First-principles data

When Sr2PaP3 (space group C2/m) is calculated with r²SCAN+rVV10, the frequency of the lowest Γ-point optical mode is 91 cm-1, the highest Γ-point phonon frequency including LO–TO splitting is 314 cm-1 and the average frequency of the IR-active modes is 194 cm-1.
We ran r²SCAN on Gd2O3 (gadolinium(III) oxide) (space group C2/m) and found that its frequency of the lowest Γ-point optical mode is 31 cm-1.
We ran r²SCAN+U on CoSnTa2O8 (space group Cmmm) and found that its frequency of the lowest Γ-point optical mode is 39 cm-1.
We ran r²SCAN on YCrWO6 (space group P312) and found that its frequency of the lowest Γ-point optical mode is 123 cm-1.
We ran r²SCAN+rVV10 on NaInSe2 (space group R-3m) and found that its frequency of the lowest Γ-point optical mode is 99 cm-1 and its highest Γ-point phonon frequency including LO–TO splitting is 229 cm-1.